DD-r²SCAN predicts that a W-on-Hf substitution (W_Hf) in hafnia (HfO2) (Pca2_1) (lowest-energy configuration for each charge state) (remark: not checked against measurements) has a trap level E_t − E_v (2+/+) of 3.30 eV, a shift per unit pressure of the (+2/+1) defect level measured from the valence band edge, E_T − E_V of 0 meV/GPa and a ∂(E_CBM − ε(+2/+1))/∂P of 12 meV/GPa.
r²SCAN with HSE06 band edges predicts that an Al-on-C substitution (Al_C) in 3C-silicon carbide (remark: a charge may not be stable; an unsure finite-size correction; this method missed its lab check) has a trap level E_t − E_v (5+/4+) of 0.11 eV and a trap depth E_c − E_t (5+/4+) of 2.12 eV.
r²SCAN+rVV10+SOC predicts that Mo vacancy next to an sulfur vacancy in free-standing monolayer 2H-MoS2 (remark: such values missed their lab check) has a trap level E_t − E_v (+/0) of -0.10 eV, a donor ionization energy (+/0) of 1.83 eV, an ε(+1/0) − E_vac of -6.22 eV, an acceptor ionization energy (0/−) of 0.98 eV, a trap depth E_c − E_t (0/−) of 0.75 eV and an ε(0/-1) − E_vac of -5.14 eV.
HSE06 predicts that a substitutional Cd dopant (Cd_Si) in silicon (Si) (lowest-energy configuration for each charge state) (remark: the spin is unsure) has an acceptor ionization energy (0/−) of 0.49 eV, a shift per unit pressure of the (0/-1) defect level measured from the valence band edge, E_T − E_V of -3 meV/GPa and a ∂(E_CBM − ε(0/-1))/∂P of -15 meV/GPa. As measured, Si (Fd-3m) has a defect level above the valence band of 0.5 eV (for Cd, acceptor, substitutional, activation energy).
HSE06 gives Si on the N site (Si_N) in β-silicon nitride (on N bonded to 3 Si at 1.73 Å on average, magnetization 1 μB per cell at charge +2 and 0 μB per cell at charge +1) a trap level E_t − E_v (2+/+) of 0.22 eV and a trap depth E_c − E_t (2+/+) of 5.55 eV.
r2SCAN predicts that a Re-on-Zr substitution (Re_Zr) in m-zirconium dioxide (spin state with total moment 2 μB for defect charge -1 and 1 μB for defect charge -2, metastable form of the defect at charge -2) (remark: one charge is never the lowest (negative U); one charge would lose its carrier to a band; this method missed its lab check) has a trap level E_t − E_v (−/2−) of 4.23 eV and a trap depth E_c − E_t (−/2−) of -0.08 eV.